DFT results

| crystal | space group | case | method | distance from the Na atom to its nearest neighbour, P (charge -2) [Å] | displacement of the Na atom from the lattice site (charge -2) [Å] |
|---|---|---|---|---|---|
| ordered Ga0.25Al0.75P | P-43m | point defect Na_{Al}, chemically ordered alloy | HSE06 hybrid DFT | 2.57 | 0.02 |